DFT results

NH2/NH-terminated amorphous Si3N4 (4.3 NH2/nm², 4.3 NH/nm²), tricarbonyl(trimethylenemethane)ruthenium adsorbed on a full inhibitor layer of benzoic acid (bound by PhCOOH + NH2* → C7H5O2* + NH3; 4.3 per nm²), less one molecule per cell,, in-plane cell area 1.16 nm², pressure of the gas 10 Pa
functional: transition-state theory on optB88-vdW//r²SCAN+rVV10
remark: not checked against measurements; one patch of a glass that a learned potential made; the slab has a lower form; with estimated vibrations
log10 of the equilibrium fractional coverage by the intact molecule at 250 °C, ignoring reactions: -7.2

amorphous InGaZnO4 (cooled at 3 K/ps), Ga atom (bonded to 4 O; 3.73 Å from the defect) at interstitial H (charge -1; as a hydroxyl; nearest metals Ga at 2.4 Å, Ga at 2.5 Å, Zn at 2.5 Å, Ga at 2.8 Å and In at 2.8 Å)
functional: r2SCAN
remark: not checked against measurements; a learned potential made the glass; the structure isn't a minimum in HSE06; metals trap two of the electrons, and in HSE06 such forms are almost never as stable as charge +1; includes a lasting rearrangement of the glass; without the cell's charged background, about 0.2 eV higher per unit of positive charge; with the core hole its sign may differ
initial-state gallium 1s core-electron binding energy minus its mean value in the film without defects: -0.52 eV
initial-state chemical shift of the Ga 1s XPS binding energy from the same atom's defect-free value: 0.04 eV

surface reaction CH3CNHC_ads → CH3CNC_ads + H_ads on single-crystal Ru(0001)
functional: optB88-vdW//rev-vdW-DF2
remark: not checked against measurements
surface reaction energy ΔE, each adsorbate in its own cell: -0.12 eV

Si4O5N2 on (001) silicon, O atom (bonded to 2 Si at 1.63 to 1.65 Å with an angle of 121°; 5.3 Å from the defect's centre; 1.9 Å into the Si from the interface) at interstitial H (charge -1; 0.7 Å into the Si from the interface) in a stack
functional: r²SCAN ΔSCF on HSE06 geometries
remark: atoms' shifts narrowly missed their lab check; one small model of the interface
O 1s core-level shift (CLS) referenced to the same atom in the defect-free cell: -0.22 eV

4H-SiC, complex of a carbon-site vacancy and silicon-site phosphorus, 4H polytype, charge 0, spin 1/2, on the quasi-cubic site of C and the quasi-cubic site of Si, about Cs symmetry, nucleus: C with 4 Si at 1.87 to 1.89 Å, 1.89 Å from the atom with the most spin, mean of 2 alike
functional: HSE06
¹³C hyperfine A-tensor eigenvalue closest to zero: 15.8 MHz
principal ¹³C hyperfine coupling constant of intermediate magnitude: 16.1 MHz
A(¹³C) principal value (largest in magnitude): 26.7 MHz
core-polarization contribution to the ¹³C isotropic hyperfine coupling constant: -2.91 MHz

the reaction WO2Cl2(g) + 5 SiH2I2(g) → WSi2(s) + SiCl2(g) + 2 SiO(g) + 10 HI(g)
functional: r²SCAN+rVV10//rev-vdW-DF2
remark: this method missed its lab check, putting depositions too far uphill
reaction energy without zero-point or thermal corrections: 9.82 eV
reaction free energy at 200 °C with each gas at 1 bar: 5.07 eV
reaction free energy at 300 °C with each gas at 1 bar: 4.19 eV
reaction free energy at 400 °C with each gas at 1 bar: 3.31 eV

B2 NiAl (Pm-3m), Ni on Al's site
functional: RPBE
remark: not checked against measurements
triply degenerate eigenvalue of the elastic dipole tensor (> 0 for dilatation of the crystal): -2.5 eV

Si(100) 2×1 with both atoms of every dimer bearing one F, etch step (*Si)2(*SiF)SiF + HF(g) → (*Si)(*SiF)SiF2 + *SiH (HF breaking the Si-Si back bond), surface area of 1.18 nm² per cell
functional: r²SCAN+rVV10
remark: not checked against measurements
pre-reaction adsorption energy, negative for a bound state: -0.42 eV
reaction energy from the separated reactants to the product: -0.83 eV